Computed values

| Formula | Symmetry | Case | experiment | Theory | Result |
|---|---|---|---|---|---|
| sinoite (Si2N2O) | - | - | - | DFT-LDA | calculated bandgap energy 5.0 eV |
| SrMg2Ir2 | I4/mmm, No. 139 | - | - | revTPSS | calculated bandgap energy 0.0 eV |
| Pd2CuSn | P4/mmm, No. 123 | neutral missing tin atom (VSn), supercell size: 32 atoms | - | DFT (PBEsol) | electronic density of states near the Fermi level (within about 0.4 eV) 0.379 states/eV per atom |
| ZrPtGa | P63/mmc, No. 194 | neutral missing platinum atom (VPt), 36-atom supercell, elemental reference states | - | DFT (r2SCAN) | formation energy 2.6 eV |
| AgIn5 | - | (010) film, about 13 Å thick, with Ga for the outermost In | - | hybrid DFT (HSE06) | calculated bandgap energy 0.0 eV |
| Al4PAs3 | P-4m2 | Si substituting for P, 1 in 4 | - | hybrid DFT (HSE06) | calculated max. energy gap near EF 1.427 eV; calculated electronic gap between occupied and empty levels 0.000 eV; largest atomic spin magnetic moment 0.235 μ_B |
| chalcopyrite AgGaSe2 | I-42d | Te substituting for Ga, 10% Te | undoped AgGaSe2 (I-42d): band gap = 1.8 eV | DFT (r2SCAN) | calculated max. energy gap near EF 0.471 eV; calculated electronic gap between occupied and empty levels 0.471 eV |
| BaSi2 | P4332 | (001) surface, 15.0 Å film | bulk BaSi2 (phase not stated): band gap = 1.3 eV (indirect, approximate) | DFT-LDA | calculated bandgap energy 0.0 eV |
| Na3VF6 | P21/c | Zr substituting for V, 1 in 4 | - | DFT (r2SCAN) | unit-cell parameter a 5.506 Å; b-axis lattice constant 5.770 Å; c lattice constant 9.647 Å; ⟨dNN⟩ (dopant site, 6-fold coordination) 2.013 Å; relative change in mean atomic volume 3.103 % |
| CaO2 | - | (001) surface slab, ~14 Å thick | - | DFT (r2SCAN) | EA 1.7 eV |
| Y2C3N6 | P-1, No. 2 | iridium-for-yttrium substitution (IrY), substitution level 1/6 | - | DD-PBE0 | calculated max. energy gap near EF 3.026 eV; calculated electronic gap between occupied and empty levels 3.026 eV |
| Ca3ZnAl3Ge2 | P31m, No. 157 | arsenic-for-germanium substitution (AsGe), substitution level 1/6 | - | HSE12s | electronic density of states near the Fermi level (within about 0.4 eV) 0.283 states/eV per atom |
| AlB3N2P2 | Cm | sheet, 1 layer | - | SevenNet-0+D3(BJ) (machine-learned potential) | energy of cleavage 0.7 J/m2 |
| Si2Te2I | P-1, No. 2 | - | - | PBEsol+D3(BJ) | hole eff. mass (directional harmonic avg.) 0.530 m_e |
| Sc6IrRh3Sn2 | I4mm, No. 107 | - | - | SevenNet-0 (machine-learned potential) | polycrystalline shear modulus in the Voigt-Reuss-Hill approximation 25.18 GPa; isotropic Young's modulus in the Voigt–Reuss–Hill (VRH) scheme 70.56 GPa; largest normal-mode wavenumber at the simulation cell's Brillouin-zone center 213.4 cm^-1; energy of mixing ΔE_mix (reference states: Sc3Ir2Sn and Sc3Rh2Sn, both in space group P4/mmm) -4.958 meV atom⁻¹; VRH Poisson's ratio 0.401; polycrystalline longitudinal sound velocity 4.555 km/s |
| MgMnGe | - | (100) surface slab, about 8 Å thick, with indium in place of the outermost magnesium | - | DFT (PBEsol) | electronic density of states near the Fermi level (within about 0.2 eV) 0.628 states/eV per atom; spin polarization P close to the Fermi level -1.40 %; largest atomic spin magnetic moment 2.800 μ_B |